Calculated properties

According to HSE06, a 2D form of CrOCl (+2.4% biaxial strain in its plane) has an IP of 7.80 eV.